LC-ωPBE-D3(BJ)/SMD//B3LYP-D4 gives the breaking of the silicon-silicon bond in Si(SiH₃)₂(OH)-SiH₃ (a molecular model of silicon) by the F⁻ ion in water (no further explicit waters, etchant at 1 mol/L, associative path) (remark: this method missed its lab check; the change with temperature is unreliable; with so few waters the separated reactants lie too high, so the etchant seems too reactive) a log10 of the reaction rate per bond in 1/s from the Eyring equation at 80 °C with 1 M etchant of 6.5.

LC-ωPBE-D3(BJ)/SMD//B3LYP-D4 gives Si–Si bond oxidation in Si(OH)₃-SiH₃ (Si cluster model) by aqueous HO₂⁻ (1 further explicit water, etchant at 1 mol/L, multistep oxidation) (remark: this method missed its lab check; the change with temperature is unreliable; with so few waters the separated reactants lie too high, so the etchant seems too reactive) a log10 of the reaction rate per bond in 1/s from the Eyring equation at 80 °C with 1 M etchant of 5.2.

PBE0-D3(BJ)/SMD//B3LYP-D4 predicts that the aqueous cleavage of the P-O bond of [PH(O)2-OCH2CH3]⁻ by acid hydrolysis with H3O⁺ (3 further explicit waters, etchant at 1 mol/L, direct path with no adduct) (remark: this method missed its lab check; the change with temperature is unreliable) has a log10 of the reaction rate per bond in 1/s from the Eyring equation at 80 °C with 1 M etchant of -4.2 and a log10 of the reaction rate per bond in 1/s from the Eyring equation at 160 °C with 1 M etchant of -2.8.

PBE0-D3(BJ)/SMD//B3LYP-D4 predicts that the oxidation of the Si-Si bond in the silicon cluster model SiH(SiH₃)F-SiH₃ by H₂O₂ in aqueous solution (3 further explicit waters, etchant at 1 mol/L, multistep oxidation) (remark: this method missed its lab check; the change with temperature is unreliable) has a log10 of the reaction rate per bond in 1/s from the Eyring equation at 80 °C with 1 M etchant of 1.9.

PBE0-D3(BJ)/SMD//B3LYP-D4 gives the splitting of the Zn(OH)(H₂O)₂-OGa(OH)₂(H₂O) cluster at its Zn-O linkage by OH⁻ in aqueous medium (model for IGZO, ITO and other In, Ga, Zn or Sn oxides) (3 further explicit waters, etchant at 1 mol/L, hydrolysis) (remark: this method missed its lab check; the change with temperature is unreliable; the metal has fewer neighbors than in many solids, so may react far more easily than its film; the metal may hold too few waters; ωB97M-V's barriers on metals are below measured ones; forms with a further bridge, which can be much lower, were left out) a log10 of the reaction rate per bond in 1/s from the Eyring equation at 80 °C with 1 M etchant of 8.3.

LC-ωPBE-D3(BJ)/SMD//B3LYP-D4 gives the Si-N hydrolysis step in acidic wet etching of SiCN (modeled by the Si(NH₂)₃-NHSi(CH₃)₃ cluster) with aqueous H₃O⁺ (3 further explicit waters, etchant at 1 mol/L, associative path) (remark: this method missed its lab check; the change with temperature is unreliable; probably overstates the barrier, as another protonated group would leave first; ωB97M-V's Si-N barriers are far below those from measured etch rates) a log10 of the reaction rate per bond in 1/s from the Eyring equation at 80 °C with 1 M etchant of 4.8 and a log10 of the reaction rate per bond in 1/s from the Eyring equation at 160 °C with 1 M etchant of 6.2.

PBE0-D3(BJ)/SMD//B3LYP-D4 gives the wet-etch step in which aqueous F⁻ breaks the Si-Ge bond of the SiGe cluster model Si(OH)₃-GeH₃ (3 further explicit waters, etchant at 1 mol/L, associative path) (remark: this method missed its lab check; the change with temperature is unreliable; ωB97M-V's barriers for Ge and SiGe are far above those from measured etch rates) a log10 of the reaction rate per bond in 1/s from the Eyring equation at 80 °C with 1 M etchant of 5.1.

PBE0-D3(BJ)/SMD//B3LYP-D4 gives H₃O⁺-assisted Si–O bond cleavage by HF in the low-k organosilicate cluster model Si(OSiH₃)₂(CH₃)-OSiH₃ in aqueous solution (3 further explicit waters, etchant at 1 mol/L, its parts already together, direct path with no adduct) (remark: this method missed its lab check; the change with temperature is unreliable) a log10 of the Eyring rate constant per bond (s⁻¹) at 80 °C and 1 M preassociated etchant of -2.1.

PBE0-D3(BJ)/SMD//B3LYP-D4 gives the aqueous cleavage of the Si-O bond of Si(OSiH3)(OH)2-OSiH3 (a cluster model of SiO2) by water (helped by NH4⁺) (3 further explicit waters, etchant at 1 mol/L, associative path) (remark: this method missed its lab check; the change with temperature is unreliable) a log10 of the reaction rate per bond in 1/s from the Eyring equation at 80 °C with 1 M etchant of -2.3.

ωB97M-V/C-PCM//B3LYP-D4 predicts that Si-Si bond cleavage in Si(OH)₃-SiH₃ (a cluster model of silicon) by HF₂⁻ in aqueous solution (6 further explicit waters, etchant at 1 mol/L, associative path) (remark: this method missed its lab check; the change with temperature is unreliable) has a log10 of the reaction rate per bond in 1/s from the Eyring equation at 80 °C with 1 M etchant of 1.7.

r2SCAN-D4/SMD//B3LYP-D4 gives the H₃PO₄-induced splitting of the Si–N bond in a water-solvated silicon nitride cluster (Si(NH₂)₂F-NHSiH₃) (1 further explicit water, etchant at 1 mol/L, associative path) (remark: this method missed its lab check; the change with temperature is unreliable; probably overstates the barrier, as another protonated group would leave first; ωB97M-V's Si-N barriers are far below those from measured etch rates) a log10 of the reaction rate per bond in 1/s from the Eyring equation at 80 °C with 1 M etchant of 8.1 and a log10 of the reaction rate per bond in 1/s from the Eyring equation at 160 °C with 1 M etchant of 8.9.

r2SCAN-D4/SMD//B3LYP-D4 predicts that the aqueous oxidation of the Si-Si bond of SiH2-Si on an edge of a ten-atom cage cut from silicon and capped with H, as on a (100) face (a cluster model of silicon) by HO2⁻ (3 further explicit waters, etchant at 1 mol/L, multistep oxidation) (remark: this method missed its lab check; the change with temperature is unreliable) has a log10 of the reaction rate per bond in 1/s from the Eyring equation at 80 °C with 1 M etchant of 6.8.

PBE0-D3(BJ)/SMD//B3LYP-D4 gives the aqueous cleavage of the Ti-N bond of Ti(OH)3-NH2 (a cluster model of the oxidised surface of a nitride of Ti) by HO2⁻ (keeping its O-O bond) (3 further explicit waters, etchant at 1 mol/L, a path on which the metal first binds the new group) (remark: this method missed its lab check; the change with temperature is unreliable; the metal has fewer neighbors than in many solids, so may react far more easily than its film; the metal may hold too few waters; ωB97M-V's barriers on metals are below measured ones) a log10 of the reaction rate per bond in 1/s from the Eyring equation at 80 °C with 1 M etchant of 6.5.

ωB97M-V/C-PCM//B3LYP-D4 gives breaking of the Al–O bond in the Al₂O₃ model compound Al(OH)₂(H₂O)-OAl(OH)₂(H₂O) by the HO₂⁻ ion (its O–O bond remaining unbroken) under aqueous conditions (3 further explicit waters, etchant at 1 mol/L, a path on which the metal first binds the new group) (remark: this method missed its lab check; the change with temperature is unreliable; the metal has fewer neighbors than in many solids, so may react far more easily than its film; the metal may hold too few waters; ωB97M-V's barriers on metals are below measured ones; forms with a further bridge, which can be much lower, were left out) a log10 of the reaction rate per bond in 1/s from the Eyring equation at 80 °C with 1 M etchant of 4.4.

PBE0-D3(BJ)/SMD//B3LYP-D4 predicts that Si–Si bond rupture in aqueous medium with HF as the etching species (silicon represented by the cluster Si(SiH₃)₂(OH)–SiH₃) (3 further explicit waters, etchant at 1 mol/L, associative path) (remark: this method missed its lab check; the change with temperature is unreliable) has a log10 of the reaction rate per bond in 1/s from the Eyring equation at 80 °C with 1 M etchant of -2.9.

LC-ωPBE-D3(BJ)/SMD//B3LYP-D4 gives Ge–Ge oxidation in Ge(GeH₃)F₂–GeH₃ (Ge cluster model) by HO₂⁻(aq) (3 further explicit waters, etchant at 1 mol/L, multistep oxidation) (remark: this method missed its lab check; the change with temperature is unreliable; ωB97M-V's barriers for Ge and SiGe are far above those from measured etch rates) a log10 of the reaction rate per bond in 1/s from the Eyring equation at 80 °C with 1 M etchant of -3.4.

DLPNO-CCSD(T)/CBS//B3LYP-D4 plus ωB97M-V/SMD solvation gives the hydrolytic cleavage of the Si-Si bond of Si(OH)₃-SiH₃ in liquid water (cluster model for Si) (4 further explicit waters, in pure water, associative path) (remark: this method missed its lab check; the change with temperature is unreliable) a log10 of the per-bond transition state theory rate in s⁻¹ at 80 °C in pure H2O of -4.4 and a log10 of the per-bond transition state theory rate in s⁻¹ at 160 °C in pure H2O of -2.9.

ωB97M-V/C-PCM//B3LYP-D4 gives the reaction in which HF cleaves the B–O bond of the borosilicate glass model fragment B(OH)F-OSi(OH)₃ in an aqueous medium (3 further explicit waters, etchant at 1 mol/L, associative path) (remark: this method missed its lab check; the change with temperature is unreliable) a log10 of the reaction rate per bond in 1/s from the Eyring equation at 80 °C with 1 M etchant of 4.2.

r2SCAN-D4/SMD//B3LYP-D4 gives aqueous In-P scission with HF as the etching species (In(OH)₂(H₂O)-PH₂ cluster for InP) (3 further explicit waters, etchant at 1 mol/L, a path on which the metal first binds the new group) (remark: this method missed its lab check; the change with temperature is unreliable; the metal has fewer neighbors than in many solids, so may react far more easily than its film; the metal may hold too few waters; ωB97M-V's barriers on metals are below measured ones) a log10 of the reaction rate per bond in 1/s from the Eyring equation at 80 °C with 1 M etchant of 2.1.

ωB97M-V/C-PCM//B3LYP-D4 predicts that Si-N bond breaking in silicon nitride (modeled by the cluster Si(NH₂)₂F-NHSiH₃) by an aqueous F⁻/NH₄⁺ etchant (3 further explicit waters, etchant at 1 mol/L, its parts already together, associative path) (remark: this method missed its lab check; the change with temperature is unreliable; probably overstates the barrier, as another protonated group would leave first; ωB97M-V's Si-N barriers are far below those from measured etch rates) has a log10 of the Eyring rate constant per bond (s⁻¹) at 80 °C and 1 M preassociated etchant of 5.3.

ωB97M-V/C-PCM//B3LYP-D4 gives the attack of aqueous NH₃ on Si(SiH₃)₃–H (molecular model of Si) with Si–H bond rupture (3 further explicit waters, etchant at 1 mol/L, direct path with no adduct) (remark: this method missed its lab check; the change with temperature is unreliable) a log10 of the reaction rate per bond in 1/s from the Eyring equation at 80 °C with 1 M etchant of -14.1.

ωB97M-V/C-PCM//B3LYP-D4 predicts that the breaking of the silicon-silicon bond in SiH₂(SiH₃)-SiH₃ (a molecular model of silicon) by the F⁻ ion in water (1 further explicit water, etchant at 1 mol/L, associative path) (remark: this method missed its lab check; the change with temperature is unreliable; rough, as its top isn't a saddle; with so few waters the separated reactants lie too high, so the etchant seems too reactive) has a log10 of the reaction rate per bond in 1/s from the Eyring equation at 80 °C with 1 M etchant of 3.8.

r2SCAN-D4/SMD//B3LYP-D4 gives the cleavage of the Si–O bond by aqueous OH⁻ in the Si(OH)₂F-OSi(OH)₃ cluster model of SiO₂ (1 further explicit water, etchant at 1 mol/L, associative path) (remark: this method missed its lab check; the change with temperature is unreliable; with so few waters the separated reactants lie too high, so the etchant seems too reactive) a log10 of the reaction rate per bond in 1/s from the Eyring equation at 80 °C with 1 M etchant of 6.4.

r2SCAN-D4/SMD//B3LYP-D4 gives the aqueous cleavage of the Si-O bond of Si(OH)2F-OSiH3 (a cluster model of SiO2) by F⁻ with NH4⁺ (3 further explicit waters, etchant at 1 mol/L, its parts already together, associative path) (remark: this method missed its lab check; the change with temperature is unreliable) a log10 of the Eyring rate constant per bond (s⁻¹) at 80 °C and 1 M preassociated etchant of 3.6.